DFT results

substrate-free film with 6 layers of cations cut parallel to (100) from a theta-phase Al2O3 crystal (C2/m), indexed on a 11.8 × 2.9 × 5.6 Å cell, 2×1 cell, with 1 H2O taken up on each face per 33 Å² cell
functional: r²SCAN+rVV10
remark: not checked against measurements
energy above the bulk α polymorph (corundum, R-3c) plus free H2O at 0 K: 179.0 meV per cation
energy of the crystal that it was cut from relative to the bulk α (corundum, R-3c) phase: 76.9 meV per cation